Calculated properties

the gas-phase protolysis Rh(EtCp)(CO)2 + CH3CH2OH → Rh(CH3CH2O)(CO)2 + EtCpH, EtCpH: 1-ethylcyclopentadiene by ωB97X-D3(BJ) => Rh-C distance (reacting bond in the first reactant) 2.22 Å, Rh-C Mayer bond order (reacting bond in the first reactant) 1.67, Hirshfeld charge on the Rh in the first reactant 0.21 e, H-O distance (reacting bond in the second reactant) 0.96 Å, H-O Mayer bond order (reacting bond in the second reactant) 0.98
the transition state of the gas-phase protolysis Rh(MeCp)(chd) + CH3OH → Rh(CH3O)(chd) + MeCpH, singlet path; MeCpH: 1-methylcyclopentadiene, chd: 1,3-cyclohexadiene by ωB97X-D3(BJ) => Rh-C distance (breaking bond) 2.34 Å, Rh-C Mayer bond order (breaking bond) 0.79, H-O distance (breaking bond) 1.28 Å, H-O Mayer bond order (breaking bond) 0.34, Rh-O distance (forming bond) 2.03 Å, Rh-O Mayer bond order (forming bond) 0.36